Computed values

With PBE+D3(BJ), we obtain for BiSb3Te6 (space group C2/m) a formation energy of -0.15 eV/atom.